According to HSE06@PBE, Na2H2SbCl (Pm) (at 3 GPa) has a theoretical bandgap of 1.06 eV.
At the GGA-PBE level, Hf3Cu4Ge2 (P-62m) (+1.2% uniaxial strain along [11-20]) shows a cell volume per atom of 15.8 Å³ per atom.
At the HSE level, CsAuAgCl3 (Ama2) shows a theoretical bandgap of 3.34 eV.
According to DFT-LDA, Pb2ZrTiO6 (P4/mmm) has a ΔEf of -2.71 eV per atom.